Computed values

crystal, system, functional, remark, transition level below conduction band (+2/0) [eV], "transition level below conduction band (+2/0, after any downhill hop at each charge) [eV]"
an O vacancy holding two H in amorphous InGaZnO4 of low density (5.53 g/cm³), mean over sites, HSE06, a learned potential made the glass; not checked against measurements; the RPA puts such levels lower in energy, -0.32, -0.31